With r2SCAN, we obtain for B on Si's site next to interstitial Cu in alpha-quartz SiO2 (P3221) (charge 0, C1 symmetry, local vibrational mode: the highest of 4, mostly of atoms other than the defect's B, in a phonon gap) a share of the mode's kinetic energy (on an O 1.51 Å from the defect's B) of 0.35, a share of the mode's kinetic energy (on an O 1.54 Å from the defect's B) of 0.19, a share of the mode's kinetic energy (on a nearby Si, the highest in share of 3 such) of 0.13, a share of the mode's kinetic energy (on a nearby Si, the 2nd highest in share of 3 such) of 0.07, a share of the mode's kinetic energy (on an O 1.43 Å from the defect's B) of 0.07 and a share of the mode's kinetic energy (on an O 1.42 Å from the defect's B) of 0.05.
Calculations on the indium-hydrogen pair (In_Ga–H_i) in hexagonal GaN (charge +1, Cs symmetry, local vibrational mode: the 5th highest of 6, mostly of atoms other than the defect's H, in a phonon gap) with r2SCAN yield a share of the mode's kinetic energy (on an N 1.03 Å from the defect's H) of 0.78.
Calculations on the oxygen-vacancy pair (OF–VF) in fluorite CaF2 (charge 0, C2v symmetry, local vibrational mode: the highest of 3) with r2SCAN yield a share of the mode's kinetic energy (on the defect's O) of 0.73, a share of the mode's kinetic energy (on a Ca 2.21 Å from the defect's O, the higher in share of 2 such) of 0.04, a share of the mode's kinetic energy (on a Ca 2.21 Å from the defect's O, the lower in share of 2 such) of 0.04 and an angle of the motion from a ⟨110⟩ direction (for the defect's O) of 0 degrees.
Calculations on the gallium-carbon pair (Ga_Si–C_i) in c-Si (charge 0, C2v symmetry, local vibrational mode: the highest of 2) with r2SCAN yield a share of the mode's kinetic energy (on the defect's C) of 0.82, a share of the mode's kinetic energy (on a Si 1.82 Å from the defect's C, the higher in share of 2 such) of 0.09, a share of the mode's kinetic energy (on a Si 1.82 Å from the defect's C, the lower in share of 2 such) of 0.09 and an angle of the motion from a ⟨110⟩ direction (for the defect's C) of 0 degrees.
Calculations on the silicon-hydrogen pair (Si_Hf–H_i) in monoclinic HfO2 (charge +1, C1 symmetry, local vibrational mode: the 2nd highest of 6, a bend or wag of H across its bond to O) with r2SCAN yield a share of the mode's kinetic energy (on the defect's H) of 0.94 and a share of the mode's kinetic energy (on an O 0.99 Å from the defect's H) of 0.03.
With r2SCAN, we obtain for the carbon-phosphorus pair (CSi–PSi) in β-Si3N4 (charge +1, Cs symmetry, local vibrational mode: the 5th highest of 5, in a phonon gap) a share of the mode's kinetic energy (on the defect's C) of 0.02 and a share of the mode's kinetic energy (on an N 1.41 Å from the defect's C, the lower in share of 2 such) of 0.02.
Calculations on the vacancy-hydrogen pair (V_Se–H_i) in zinc blende ZnSe (charge +1, C2v symmetry, local vibrational mode: the highest of 3, an asymmetric Zn-H-Zn stretch) with r2SCAN yield a share of the mode's kinetic energy (on the defect's H) of 1 and an angle of the motion from a ⟨110⟩ direction (for the defect's H) of 0 degrees.
With r2SCAN, we obtain for interstitial H next to interstitial O in HfZrO4 (Pc) (polar orthorhombic phase, Hf and Zr in alternate (001) planes, charge -3, C1 symmetry, local vibrational mode: the 4th highest of 4, mostly of atoms other than the defect's H and O) (remark: may lie within the host's longitudinal optical band) a share of the mode's kinetic energy (on a nearby O) of 0.38, a share of the mode's kinetic energy (on an O 2.31 Å from the defect's O) of 0.14, a share of the mode's kinetic energy (on an O 2.37 Å from the defect's O) of 0.08 and a share of the mode's kinetic energy (on the defect's O) of 0.08.
With r2SCAN, we obtain for the carbon-silicon pair (CSi–SiC) in 4H-SiC (4H polytype, charge 0, Cs symmetry, local vibrational mode: the 4th highest of 4, mainly a stretch of C-C, in a phonon gap) a share of the mode's kinetic energy (on a C 1.67 Å from the defect's C) of 0.57, a share of the mode's kinetic energy (on the defect's C) of 0.10, a share of the mode's kinetic energy (on a C 1.66 Å from the defect's C) of 0.05 and a share of the mode's kinetic energy (on a C 1.65 Å from the defect's C) of 0.03.
With r2SCAN, we obtain for the vacancy-hydrogen pair (V_O–H_i) in cassiterite (SnO2) (charge +1, C2v symmetry, local vibrational mode: the highest of 3) (remark: the H fills the vacancy) a share of the mode's kinetic energy (on the defect's H) of 0.92, a share of the mode's kinetic energy (on an O 2.56 Å from the defect's H) of 0.04 and an angle of the motion from the c axis (for the defect's H) of 90 degrees.
Calculations on the carbon-hydrogen pair (C_O–H_i) in bixbyite In2O3 (charge +1, C1 symmetry, local vibrational mode: the 6th highest of 6, in a phonon gap) with r2SCAN (remark: may lie within the host's longitudinal optical band) yield a share of the mode's kinetic energy (on an In 2.07 Å from the defect's H) of 0.03.
With r2SCAN, we obtain for the silicon-hydrogen pair (Si_Ge–H_i) in diamond-cubic Ge (Fd-3m) (at the measured lattice, charge +1, C3v symmetry, local vibrational mode: the highest of 4, an asymmetric Si-H-Ge stretch) a share of the mode's kinetic energy (on the defect's H) of 0.99 and an angle of the motion from a ⟨111⟩ direction (for the defect's H) of 0 degrees.
With r2SCAN, we obtain for the phosphorus-hydrogen pair (P_Si–H_i) in orthorhombic Si2N2O (Cmc2_1) (charge 0, C1 symmetry, local vibrational mode: the 3rd highest of 4, a bend or wag of H across its bond to P) (remark: may lie within the host's longitudinal optical band) a share of the mode's kinetic energy (on the defect's H) of 0.87, a share of the mode's kinetic energy (on an N 1.70 Å from the defect's P) of 0.06 and a share of the mode's kinetic energy (on an N 1.71 Å from the defect's P) of 0.05.
With r2SCAN, we obtain for the silicon-silicon pair (SiAs–SiGa) in zinc blende GaAs (charge 0, C3v symmetry, local vibrational mode: the 4th highest of 4) (remark: may lie within the host's longitudinal optical band) a share of the mode's kinetic energy (on one of the defect's two Si) of 0.20, a share of the mode's kinetic energy (on the other of the defect's two Si) of 0.17, a share of the mode's kinetic energy (on a Ga 2.40 Å from the defect's Si, the highest in share of 3 such) of 0.09, a share of the mode's kinetic energy (on a Ga 2.40 Å from the defect's Si, the 2nd highest in share of 3 such) of 0.09, a share of the mode's kinetic energy (on a Ga 2.40 Å from the defect's Si, the 3rd highest in share of 3 such) of 0.09 and a share of the mode's kinetic energy (on an As 2.41 Å from the defect's Si, the highest in share of 3 such) of 0.05.
Calculations on the hydrogen-hydrogen pair (H_i–H_i) in θ-Al2O3 (charge 0, Cs symmetry, local vibrational mode: the 5th highest of 5, a rattling of H2 mixed with its rotation, which is far from harmonic) with r2SCAN (remark: may lie within the host's longitudinal optical band) yield a share of the mode's kinetic energy (on the other of the defect's two H) of 0.76, a share of the mode's kinetic energy (on an Al 1.91 Å from the defect's H, the higher in share of 2 such) of 0.02 and a share of the mode's kinetic energy (on an Al 1.91 Å from the defect's H, the lower in share of 2 such) of 0.02.
With r2SCAN, we obtain for interstitial F next to interstitial O in zinc-blende SiGe (F-43m) (an ordered alloy, charge -1, Cs symmetry, local vibrational mode: the 4th highest of 7 found about its light atoms, mostly of atoms other than the defect's O and F) (remark: the defect has a further local mode, which wasn't calculated) a share of the mode's kinetic energy (on a Si 1.63 Å from the defect's O) of 0.75, a share of the mode's kinetic energy (on a nearby Ge, the higher in share of 2 such) of 0.07 and a share of the mode's kinetic energy (on a nearby Ge, the lower in share of 2 such) of 0.07.
With r2SCAN, we obtain for carbon at an interstitial site (C_i) in β-Ga2O3 (charge 0, at a 3-fold site of O, C1 symmetry, local vibrational mode: the 2nd highest of 2, an asymmetric Ga-C-Ga stretch) a share of the mode's kinetic energy (on the defect's C) of 0.91, a share of the mode's kinetic energy (on a Ga 1.94 Å from the defect's C) of 0.04 and a share of the mode's kinetic energy (on a Ga 1.98 Å from the defect's C) of 0.02.